Relaxed structures from a DFT study of W substituting for Sc at the Σ3 (112)[1-10] symmetric tilt grain boundary in L12 Al3Sc

They can include metastable forms and reference structures, such as a clean host or a free molecule. Learned potentials proposed many of the starting structures, and made any amorphous part.

A slab (Al180Sc59W, net moment 0.1 μB), relaxed in r2SCAN with the first 40 atoms held:
240
Lattice="11.5587 7.0782 0 -11.5587 7.0782 0 0 0 37.88" pbc="T T F"
Sc -2.837 4.815 17.928
Sc 2.929 4.818 17.918
Sc -2.837 11.892 17.928
Sc 2.929 11.896 17.918
Al -5.735 4.847 17.97
Al 0.047 4.75 18.023
Al 5.824 4.847 17.97
Al 0.047 11.828 18.023
Al -9.948 7.14 18.99
Al -1.516 7.138 18.99
Al 1.611 7.14 18.99
Al 10.043 7.139 18.99
Al -7.164 7.185 18.992
Al -4.304 7.18 18.992
Al 4.395 7.185 18.992
Al 7.255 7.18 18.992
Sc 0.047 2.251 20.009
Sc 0.047 9.329 20.009
Al -7.126 4.617 20.231
Al -4.346 4.615 20.234
Al 4.433 4.617 20.231
Al 7.213 4.615 20.234
Al -1.445 4.704 20.295
Al 1.534 4.707 20.292
Al -1.445 11.782 20.295
Al 1.534 11.785 20.292
Sc -2.911 2.212 20.728
Sc 2.998 2.212 20.741
Al -5.736 9.197 20.747
Al 5.823 9.198 20.747
Sc -2.911 9.29 20.728
Sc 2.998 9.29 20.741
Al -7.139 6.947 21.748
Al 4.42 6.946 21.748
Al -10.132 7.026 21.709
Al -1.352 7.026 21.714
Al 1.427 7.026 21.709
Al 10.207 7.026 21.714
Al -4.331 6.947 21.751
Al 7.228 6.947 21.751
Al -2.672 7.269 6.525
Al 0.065 0.642 6.614
Al 0.037 7.721 6.586
Al 8.789 6.797 6.68
Al -5.464 7.211 6.682
Al 5.668 7.29 6.665
Al 1.779 2.566 7.11
Al -1.72 2.462 7.186
Al 7.253 9.337 7.237
Al -7.022 9.428 7.201
Al 4.331 9.532 7.222
Al 1.592 9.707 7.174
Al -1.633 9.661 7.334
Al -4.196 9.614 7.373
Sc -0.028 4.951 7.472
Sc -0.148 12.098 7.49
Al 6.041 4.856 7.922
Al -5.821 4.789 7.983
Sc -3.03 4.808 8.041
Sc 3.146 4.838 7.979
Sc 2.968 11.915 8.054
W -2.879 11.838 8.445
Al -10.021 7.212 8.799
Al 1.535 7.195 8.762
Al -7.152 7.209 8.909
Al -1.414 7.197 8.924
Al 7.293 7.129 8.964
Al 4.364 7.241 8.977
Al 10.126 7.167 8.952
Al -4.222 7.255 9.032
Al -2.865 2.429 9.741
Sc 0.043 2.473 9.665
Al 2.964 2.475 9.687
Sc 0.051 9.576 9.746
Al 2.932 9.55 9.721
Sc 5.832 9.537 9.81
Sc -5.719 9.569 9.846
Al -2.841 9.548 9.861
Al 1.464 4.868 10.416
Al -1.366 4.856 10.452
Al 1.459 11.969 10.487
Al -7.197 4.85 10.573
Al -4.305 4.844 10.583
Al 4.388 4.862 10.558
Al -1.348 11.936 10.572
Al 7.267 4.835 10.658
Al 0.061 0.145 11.394
Sc -8.627 7.22 11.421
Al -5.743 7.197 11.447
Al 0.058 7.2 11.382
Sc 2.923 7.208 11.425
Al 5.819 7.198 11.445
Sc -2.833 7.193 11.478
Sc 8.717 7.189 11.475
Al -1.383 2.483 12.241
Al 1.485 2.503 12.217
Al -4.288 9.546 12.336
Al 7.27 9.546 12.291
Al -7.184 9.553 12.293
Al -1.377 9.553 12.296
Al 1.49 9.567 12.254
Al 4.377 9.555 12.288
Sc 0.048 4.85 13.04
Sc -5.732 4.842 13.085
Al -2.829 4.821 13.079
Al 2.92 4.834 13.054
Sc 5.822 4.847 13.089
Al -2.828 11.901 13.114
Sc 0.053 11.932 13.06
Al 2.927 11.918 13.068
Al -10.068 7.219 13.93
Al -7.194 7.216 13.933
Al -1.386 7.207 13.947
Al 1.485 7.213 13.931
Al 4.365 7.216 13.934
Al 10.172 7.219 13.946
Al -4.279 7.211 13.951
Al 7.28 7.219 13.952
Sc -2.843 2.481 14.838
Al 0.046 2.482 14.79
Sc 2.934 2.486 14.829
Al -5.739 9.575 14.824
Al 0.049 9.556 14.812
Sc 2.938 9.56 14.837
Al 5.824 9.571 14.813
Sc -2.845 9.552 14.867
Al -7.184 4.87 15.546
Al 1.475 4.852 15.545
Al 4.371 4.872 15.546
Al 1.48 11.931 15.549
Al -1.383 4.847 15.552
Al -4.282 4.863 15.554
Al 7.276 4.871 15.557
Al -1.382 11.931 15.559
Sc -5.734 7.219 16.414
Sc 5.822 7.22 16.415
Sc 0.048 0.12 16.475
Al -8.61 7.22 16.454
Al -2.857 7.21 16.466
Sc 0.045 7.193 16.479
Al 2.946 7.217 16.452
Al 8.702 7.218 16.464
Al 1.543 2.398 17.448
Al -1.448 2.397 17.452
Al -1.449 9.471 17.461
Al 1.544 9.473 17.452
Al -7.158 9.506 17.558
Al -4.31 9.502 17.581
Al 4.403 9.506 17.558
Al 7.251 9.504 17.57
Al -2.857 4.576 22.625
Al 2.944 4.574 22.624
Al -2.857 11.655 22.625
Al 2.943 11.652 22.623
Sc -5.739 4.563 22.657
Sc 0.046 4.615 22.651
Sc 5.82 4.563 22.656
Sc 0.046 11.694 22.651
Al -1.382 2.222 23.289
Al 1.465 2.219 23.291
Al -1.382 9.3 23.289
Al 1.465 9.297 23.291
Al 7.268 9.28 23.35
Al -7.175 9.28 23.356
Al -4.29 9.28 23.35
Al 4.384 9.28 23.356
Sc -8.63 6.974 24.237
Al -5.73 6.965 24.233
Al 0.036 6.984 24.223
Sc 2.929 6.974 24.237
Al 5.828 6.965 24.233
Al 0.036 14.062 24.223
Sc -2.844 6.971 24.262
Sc 8.715 6.971 24.262
Al -7.177 4.61 25.11
Al -4.294 4.61 25.101
Al -1.399 4.611 25.09
Al 1.488 4.612 25.101
Al 4.381 4.61 25.111
Al 7.265 4.61 25.101
Al -1.399 11.689 25.089
Al 1.488 11.69 25.1
Al -2.841 2.234 25.895
Sc 0.035 2.249 25.861
Al 2.933 2.243 25.915
Sc -5.723 9.319 25.88
Al -2.841 9.313 25.896
Sc 0.035 9.327 25.861
Al 2.933 9.32 25.914
Sc 5.836 9.319 25.879
Al -10.111 6.968 26.729
Al -7.14 6.963 26.732
Al 1.448 6.967 26.729
Al 4.419 6.962 26.731
Al -4.29 6.959 26.798
Al -1.399 6.962 26.792
Al 7.269 6.959 26.797
Al 10.16 6.962 26.791
Sc -2.844 4.562 27.541
Sc -2.843 11.641 27.541
Al -5.717 4.585 27.65
Al 0.028 4.587 27.64
Sc 2.933 4.627 27.609
Al 0.029 11.665 27.64
Sc 2.933 11.705 27.607
Al 5.842 4.585 27.65
Al 1.449 2.272 28.441
Al -7.139 9.351 28.442
Al 1.449 9.351 28.44
Al 4.42 9.352 28.442
Al -1.38 2.226 28.451
Al -4.305 9.302 28.456
Al -1.38 9.304 28.451
Al 7.253 9.302 28.456
Al -8.625 7.111 28.994
Al 2.934 7.114 28.991
Al -2.844 6.848 29.33
Al 8.715 6.848 29.33
Sc -5.774 6.953 29.367
Sc 0.089 6.952 29.364
Sc 5.784 6.953 29.367
Sc 0.089 14.03 29.364
Al -7.06 4.491 30.185
Al -4.262 4.541 30.177
Al -1.426 4.541 30.18
Al 1.364 4.491 30.178
Al 4.502 4.489 30.185
Al 7.298 4.541 30.178
Al -1.425 11.62 30.18
Al 1.368 11.571 30.178
Sc -2.841 2.107 30.912
Sc 2.938 2.115 30.924
Al 0.012 2.338 30.923
Sc -2.84 9.185 30.912
Sc 2.938 9.193 30.924
Al -5.7 9.416 30.929
Al 0.014 9.418 30.922
Al 5.857 9.417 30.928
Al -8.632 6.219 31.408
Al 2.927 6.217 31.402

A slab (Al180Sc59W, net moment 0.4 μB), relaxed in r2SCAN with the first 40 atoms held:
240
Lattice="11.5587 7.0782 0 -11.5587 7.0782 0 0 0 37.88" pbc="T T F"
Sc -2.837 4.815 17.928
Sc 2.929 4.818 17.918
Sc -2.837 11.892 17.928
Sc 2.929 11.896 17.918
Al -5.735 4.847 17.97
Al 0.047 4.75 18.023
Al 5.824 4.847 17.97
Al 0.047 11.828 18.023
Al -9.948 7.14 18.99
Al -1.516 7.138 18.99
Al 1.611 7.14 18.99
Al 10.043 7.139 18.99
Al -7.164 7.185 18.992
Al -4.304 7.18 18.992
Al 4.395 7.185 18.992
Al 7.255 7.18 18.992
Sc 0.047 2.251 20.009
Sc 0.047 9.329 20.009
Al -7.126 4.617 20.231
Al -4.346 4.615 20.234
Al 4.433 4.617 20.231
Al 7.213 4.615 20.234
Al -1.445 4.704 20.295
Al 1.534 4.707 20.292
Al -1.445 11.782 20.295
Al 1.534 11.785 20.292
Sc -2.911 2.212 20.728
Sc 2.998 2.212 20.741
Al -5.736 9.197 20.747
Al 5.823 9.198 20.747
Sc -2.911 9.29 20.728
Sc 2.998 9.29 20.741
Al -7.139 6.947 21.748
Al 4.42 6.946 21.748
Al -10.132 7.026 21.709
Al -1.352 7.026 21.714
Al 1.427 7.026 21.709
Al 10.207 7.026 21.714
Al -4.331 6.947 21.751
Al 7.228 6.947 21.751
Al -2.177 6.954 6.375
Al -4.778 6.71 6.466
Al 9.072 7.184 6.475
Al 0.207 0.652 6.601
Al 6.226 7.204 6.614
Al 0.186 7.872 6.641
Al 1.856 9.711 7.042
Al -1.798 9.587 7.118
Al -1.522 2.583 7.205
Al -4.496 9.259 7.177
Al 4.524 9.414 7.18
Al 1.742 2.659 7.278
Al 7.397 9.489 7.295
Al -7.243 9.696 7.402
Sc 0.123 5.064 7.489
Sc -0.066 12.029 7.454
Al -5.71 4.776 7.976
Al 5.58 4.902 7.994
Sc -3.116 11.906 8.008
Sc 3.061 11.929 8.028
Sc -2.901 4.84 8.125
W 2.968 4.744 8.52
Al 1.642 7.117 8.768
Al 4.345 7.141 8.817
Al -9.98 7.218 8.812
Al -7.13 7.278 8.792
Al -1.401 7.189 8.922
Al 10.157 7.202 8.914
Al -4.267 7.224 9.023
Al 7.324 7.25 9.036
Sc 0.072 9.542 9.62
Al 2.968 9.505 9.643
Sc 0.079 2.503 9.74
Al -2.864 9.538 9.727
Al -2.817 2.466 9.786
Al 2.95 2.481 9.843
Sc 5.84 9.544 9.809
Sc -5.733 9.593 9.847
Al -1.375 11.932 10.433
Al 1.451 11.944 10.435
Al -1.353 4.871 10.529
Al -4.281 4.84 10.603
Al -7.176 4.852 10.555
Al 1.45 4.869 10.588
Al 7.266 4.857 10.595
Al 4.369 4.846 10.679
Al 0.06 0.117 11.384
Sc -8.626 7.203 11.417
Al -5.741 7.196 11.422
Al 0.064 7.222 11.385
Sc 2.936 7.207 11.429
Al 5.82 7.2 11.439
Sc -2.831 7.199 11.458
Sc 8.733 7.19 11.469
Al -1.376 9.566 12.218
Al 1.486 9.571 12.203
Al -1.381 2.475 12.274
Al 1.478 2.472 12.292
Al -7.176 9.542 12.326
Al 7.275 9.549 12.298
Al -4.274 9.55 12.3
Al 4.376 9.551 12.273
Sc 0.047 11.92 13.038
Sc -5.738 4.841 13.078
Al -2.83 4.829 13.087
Al 2.922 4.835 13.114
Sc 5.833 4.844 13.095
Sc 0.047 4.853 13.073
Al -2.824 11.899 13.075
Al 2.919 11.909 13.053
Al -10.069 7.207 13.931
Al -7.193 7.21 13.934
Al -4.281 7.214 13.938
Al -1.385 7.219 13.932
Al 1.488 7.221 13.932
Al 4.368 7.22 13.938
Al 7.281 7.215 13.944
Al 10.175 7.208 13.941
Sc -2.843 2.478 14.846
Al 0.046 2.474 14.814
Al -5.73 9.573 14.826
Sc -2.838 9.556 14.835
Al 0.048 9.559 14.785
Sc 2.934 9.562 14.823
Al 5.823 9.573 14.809
Sc 2.939 2.476 14.864
Al -7.185 4.865 15.545
Al 1.477 11.925 15.544
Al -4.285 4.864 15.553
Al -1.387 4.85 15.558
Al 1.476 4.852 15.558
Al 4.377 4.872 15.553
Al 7.283 4.867 15.554
Al -1.381 11.923 15.55
Sc -5.736 7.218 16.41
Sc 5.826 7.221 16.414
Sc 0.048 0.112 16.476
Al -8.611 7.21 16.454
Al -2.858 7.215 16.459
Sc 0.045 7.197 16.473
Al 2.948 7.222 16.456
Al 8.704 7.213 16.463
Al 1.543 9.475 17.448
Al -1.451 2.392 17.459
Al 1.543 2.393 17.459
Al -1.449 9.474 17.451
Al -7.154 9.504 17.57
Al -4.306 9.503 17.568
Al 4.403 9.507 17.554
Al 7.249 9.504 17.568
Al -2.857 4.576 22.625
Al 2.944 4.574 22.623
Al -2.857 11.655 22.625
Al 2.944 11.652 22.623
Sc -5.739 4.563 22.656
Sc 0.046 4.615 22.652
Sc 5.82 4.563 22.656
Sc 0.046 11.694 22.652
Al -1.382 2.222 23.289
Al 1.465 2.219 23.291
Al -1.382 9.3 23.288
Al 1.466 9.298 23.291
Al 7.269 9.28 23.35
Al -7.175 9.28 23.356
Al -4.29 9.28 23.35
Al 4.383 9.281 23.356
Sc -8.63 6.973 24.237
Al -5.73 6.965 24.233
Al 0.036 6.984 24.223
Sc 2.929 6.974 24.237
Al 5.828 6.965 24.233
Al 0.036 14.062 24.223
Sc -2.843 6.971 24.262
Sc 8.715 6.971 24.262
Al -7.178 4.609 25.11
Al -4.294 4.61 25.101
Al -1.399 4.611 25.089
Al 1.488 4.612 25.1
Al 4.382 4.61 25.11
Al 7.265 4.61 25.101
Al -1.399 11.689 25.089
Al 1.488 11.69 25.1
Al -2.841 2.234 25.895
Sc 0.035 2.249 25.861
Al 2.933 2.243 25.914
Sc -5.723 9.32 25.879
Al -2.841 9.313 25.895
Sc 0.035 9.327 25.861
Al 2.933 9.321 25.914
Sc 5.836 9.32 25.879
Al -10.11 6.968 26.728
Al -7.14 6.963 26.731
Al 1.448 6.968 26.729
Al 4.419 6.963 26.731
Al -4.29 6.959 26.797
Al -1.398 6.962 26.791
Al 7.269 6.959 26.797
Al 10.16 6.962 26.791
Sc -2.843 4.563 27.541
Sc -2.843 11.641 27.541
Al -5.717 4.586 27.65
Al 0.029 4.587 27.639
Sc 2.933 4.627 27.608
Al 5.842 4.586 27.65
Al 0.029 11.665 27.639
Sc 2.933 11.705 27.608
Al 1.449 2.273 28.44
Al -7.139 9.352 28.442
Al 1.449 9.351 28.44
Al 4.42 9.352 28.442
Al -1.379 2.226 28.45
Al -4.305 9.302 28.455
Al -1.379 9.305 28.45
Al 7.253 9.302 28.455
Al -8.625 7.113 28.991
Al 2.934 7.113 28.991
Al -2.844 6.847 29.33
Al 8.715 6.848 29.329
Sc -5.774 6.953 29.366
Sc 0.089 6.952 29.363
Sc 5.785 6.953 29.366
Sc 0.089 14.03 29.363
Al -7.057 4.49 30.185
Al -4.261 4.541 30.177
Al -1.426 4.542 30.18
Al 1.366 4.492 30.178
Al 4.501 4.49 30.185
Al 7.298 4.541 30.177
Al -1.426 11.62 30.18
Al 1.366 11.57 30.178
Sc -2.84 2.107 30.911
Sc 2.938 2.116 30.923
Al 0.013 2.339 30.922
Sc -2.84 9.185 30.911
Sc 2.938 9.193 30.923
Al -5.701 9.417 30.928
Al 0.013 9.417 30.922
Al 5.858 9.416 30.928
Al -8.631 6.219 31.404
Al 2.927 6.218 31.404

A slab (Al180Sc59W, net moment 1.1 μB), relaxed in r2SCAN with the first 40 atoms held:
240
Lattice="11.5587 7.0782 0 -11.5587 7.0782 0 0 0 37.88" pbc="T T F"
Sc -2.837 4.815 17.928
Sc 2.929 4.818 17.918
Sc -2.837 11.892 17.928
Sc 2.929 11.896 17.918
Al -5.735 4.847 17.97
Al 0.047 4.75 18.023
Al 5.824 4.847 17.97
Al 0.047 11.828 18.023
Al -9.948 7.14 18.99
Al -1.516 7.138 18.99
Al 1.611 7.14 18.99
Al 10.043 7.139 18.99
Al -7.164 7.185 18.992
Al -4.304 7.18 18.992
Al 4.395 7.185 18.992
Al 7.255 7.18 18.992
Sc 0.047 2.251 20.009
Sc 0.047 9.329 20.009
Al -7.126 4.617 20.231
Al -4.346 4.615 20.234
Al 4.433 4.617 20.231
Al 7.213 4.615 20.234
Al -1.445 4.704 20.295
Al 1.534 4.707 20.292
Al -1.445 11.782 20.295
Al 1.534 11.785 20.292
Sc -2.911 2.212 20.728
Sc 2.998 2.212 20.741
Al -5.736 9.197 20.747
Al 5.823 9.198 20.747
Sc -2.911 9.29 20.728
Sc 2.998 9.29 20.741
Al -7.139 6.947 21.748
Al 4.42 6.946 21.748
Al -10.132 7.026 21.709
Al -1.352 7.026 21.714
Al 1.427 7.026 21.709
Al 10.207 7.026 21.714
Al -4.331 6.947 21.751
Al 7.228 6.947 21.751
Al -2.765 7.198 6.466
Al 9.059 7.171 6.476
Al 0.181 0.484 6.574
Al 0.064 7.051 6.637
Al 6.039 7.218 6.681
Al -5.631 7.297 6.659
Al -1.354 2.597 7.199
Al 1.429 2.699 7.161
Al 4.33 9.349 7.179
Al -1.466 9.432 7.211
Al 1.51 9.384 7.195
Al -7.315 9.465 7.205
Al -4.209 9.487 7.219
Al 7.452 9.462 7.219
Sc -0.032 11.985 7.573
Al -5.72 4.791 7.906
Al 5.761 4.783 7.915
Sc 2.89 4.876 7.991
Sc 2.992 11.799 7.999
Sc -2.832 4.812 8.052
W 0.036 4.82 8.094
Sc -2.953 11.883 8.074
Al -9.986 7.178 8.798
Al -1.361 7.13 8.942
Al 1.432 7.143 8.935
Al -7.184 7.177 8.886
Al 4.355 7.197 8.932
Al 10.162 7.196 8.923
Al -4.201 7.201 8.952
Al 7.341 7.218 9.004
Al 2.951 2.461 9.705
Al 2.933 9.509 9.736
Al -2.828 2.457 9.769
Sc 0.072 2.474 9.78
Sc -5.717 9.538 9.766
Al -2.831 9.533 9.763
Sc 5.836 9.542 9.765
Sc 0.049 9.567 9.768
Al -7.182 4.831 10.536
Al 4.359 4.841 10.541
Al -1.337 4.867 10.512
Al 1.435 4.87 10.498
Al -1.367 11.947 10.505
Al 1.471 11.946 10.474
Al -4.276 4.836 10.558
Al 7.261 4.838 10.581
Al 0.063 0.12 11.417
Sc -8.621 7.208 11.418
Al -5.734 7.189 11.406
Al 0.052 7.212 11.437
Al 5.82 7.197 11.423
Sc -2.841 7.198 11.464
Sc 2.932 7.2 11.455
Sc 8.727 7.199 11.465
Al -1.393 2.493 12.28
Al 1.5 2.496 12.263
Al -7.169 9.553 12.263
Al -4.292 9.557 12.28
Al -1.394 9.563 12.277
Al 1.495 9.57 12.266
Al 4.389 9.553 12.274
Al 7.267 9.551 12.283
Sc -5.729 4.849 13.069
Al -2.832 4.829 13.081
Sc 0.049 4.848 13.094
Al 2.927 4.835 13.077
Sc 5.821 4.85 13.077
Al -2.835 11.905 13.08
Sc 0.052 11.925 13.063
Al 2.931 11.911 13.057
Al -10.065 7.211 13.933
Al -7.186 7.216 13.921
Al -4.282 7.216 13.937
Al 1.486 7.217 13.946
Al 4.371 7.218 13.934
Al 7.279 7.217 13.94
Al 10.172 7.213 13.946
Al -1.392 7.215 13.952
Sc -2.846 2.481 14.841
Al 0.047 2.475 14.813
Sc 2.942 2.484 14.828
Al -5.733 9.574 14.8
Sc -2.849 9.558 14.844
Al 0.045 9.561 14.813
Sc 2.942 9.564 14.836
Al 5.827 9.576 14.801
Al -7.18 4.871 15.542
Al 4.38 4.869 15.547
Al 1.481 11.931 15.549
Al -1.387 4.848 15.563
Al 1.479 4.848 15.559
Al -4.286 4.867 15.551
Al 7.275 4.867 15.552
Al -1.386 11.927 15.556
Sc -5.735 7.222 16.408
Sc 5.825 7.223 16.411
Sc 0.047 0.115 16.477
Al -8.608 7.219 16.452
Al -2.859 7.216 16.463
Sc 0.046 7.194 16.482
Al 2.95 7.22 16.458
Al 8.701 7.216 16.463
Al 1.544 2.396 17.448
Al -1.448 2.395 17.453
Al -1.451 9.473 17.456
Al 1.545 9.475 17.453
Al -7.156 9.507 17.555
Al -4.309 9.503 17.569
Al 4.405 9.508 17.561
Al 7.25 9.504 17.568
Al -2.857 4.577 22.625
Al 2.944 4.574 22.624
Al -2.857 11.655 22.625
Al 2.943 11.652 22.624
Sc -5.739 4.563 22.656
Sc 0.046 4.616 22.652
Sc 5.82 4.563 22.656
Sc 0.046 11.694 22.651
Al -1.382 2.222 23.288
Al 1.465 2.219 23.291
Al -1.382 9.3 23.289
Al 1.465 9.298 23.291
Al 7.269 9.28 23.35
Al -7.175 9.281 23.356
Al -4.29 9.28 23.35
Al 4.384 9.28 23.355
Sc -8.63 6.974 24.237
Al -5.73 6.965 24.233
Al 0.036 6.984 24.223
Sc 2.929 6.974 24.237
Al 5.828 6.965 24.233
Al 0.036 14.062 24.223
Sc -2.843 6.971 24.262
Sc 8.716 6.971 24.262
Al -7.177 4.61 25.11
Al -4.293 4.61 25.101
Al -1.399 4.611 25.089
Al 1.488 4.612 25.101
Al 4.381 4.61 25.11
Al 7.265 4.61 25.101
Al -1.399 11.689 25.089
Al 1.488 11.69 25.1
Al -2.841 2.234 25.895
Sc 0.035 2.249 25.861
Al 2.933 2.243 25.914
Sc -5.723 9.32 25.879
Al -2.841 9.313 25.896
Sc 0.035 9.327 25.861
Al 2.933 9.321 25.914
Sc 5.836 9.32 25.879
Al -10.11 6.968 26.729
Al -7.14 6.963 26.732
Al 1.448 6.968 26.729
Al 4.419 6.963 26.731
Al -4.29 6.959 26.797
Al -1.398 6.962 26.792
Al 7.269 6.958 26.797
Al 10.16 6.962 26.791
Sc -2.843 4.563 27.541
Sc -2.843 11.641 27.541
Al -5.717 4.586 27.65
Al 0.029 4.587 27.64
Sc 2.933 4.627 27.608
Al 5.842 4.585 27.65
Al 0.028 11.665 27.639
Sc 2.933 11.705 27.608
Al -1.379 2.226 28.45
Al 1.449 2.273 28.44
Al -7.139 9.352 28.442
Al 1.449 9.351 28.44
Al 4.42 9.352 28.442
Al -4.305 9.302 28.456
Al -1.379 9.304 28.451
Al 7.253 9.302 28.455
Al -8.624 7.113 28.991
Al 2.934 7.113 28.991
Al -2.843 6.848 29.329
Al 8.715 6.848 29.329
Sc -5.773 6.953 29.367
Sc 0.09 6.952 29.364
Sc 5.785 6.953 29.367
Sc 0.089 14.03 29.363
Al -7.057 4.49 30.185
Al -4.261 4.541 30.177
Al -1.426 4.542 30.18
Al 1.366 4.492 30.178
Al 4.501 4.49 30.186
Al 7.298 4.541 30.177
Al -1.426 11.62 30.18
Al 1.365 11.57 30.177
Sc -2.84 2.107 30.911
Sc 2.938 2.115 30.923
Al 0.013 2.338 30.922
Sc -2.84 9.185 30.911
Sc 2.938 9.194 30.923
Al -5.7 9.417 30.928
Al 0.013 9.417 30.923
Al 5.858 9.416 30.929
Al -8.632 6.218 31.404
Al 2.927 6.219 31.403
